Computed values

Crystal & Symmetry & Theory & Result \\
\hline
ZnPuCl$_{6}$ & P$\bar{3}$1m & r2SCAN+rVV10 & electron effective mass along [001] 21 m₀ \\
Ca$_{2}$RhF$_{8}$ & C2/m & r2SCAN & electron effective mass at 5° from [10$\bar{1}$] 8.8 m₀; electron effective mass at 26° from the normal to the ab plane 11 m₀; electron effective mass m$_{e}$* along the b direction 15 m₀ \\